[r2SCAN+rVV10] clean TiN(100), inhibitor layer of hexafluoroacetylacetone (enol) (bound by Hhfac → C5HO2F6* + ½ H2), 1.78 nm² surface unit cell, packing density 0.6 molecules/nm²: mean length of the O-Ti bonds to the surface = 1.96 Å, mean length of the C-Ti bonds to the surface = 2.60 Å, mean length of the F-Ti bonds to the surface = 2.46 Å, mean Bader charge of a molecule's largest adsorbed fragment = -1.74 e, change in the cell's dipole moment from the uninhibited surface (positive if its positive end points outward) = -0.75 e Å
[r2SCAN+rVV10] clean C54-TiSi2(001) surface, inhibitor layer of acetylacetone (enol) (bound by Hacac → C5H7O2* + H*), 1.57 nm² surface unit cell, packing density 0.6 molecules/nm² (remark: the slab has a lower form): mean length of the O-Ti bonds to the surface = 1.94 Å, mean Bader charge of a molecule's largest adsorbed fragment = -0.80 e, change in the cell's dipole moment from the uninhibited surface (positive if its positive end points outward) = 0.44 e Å
[r2SCAN+rVV10] a-TiO2 with an OH site density of 4.1 sites/nm², full inhibitor layer of acetic acid (bound by AcOH + OH* → C2H3O2* + H2O), 1.46 nm² surface unit cell, packing density 4.1 molecules/nm² (remark: one patch of a glass that a learned potential made): mean length of the O-Ti bonds to the surface = 2.13 Å, mean length of the C-Ti bonds to the surface = 2.53 Å, mean Bader charge of a molecule's largest adsorbed fragment = -0.65 e, change in the cell's dipole moment from the uninhibited surface (positive if its positive end points outward) = 0.80 e Å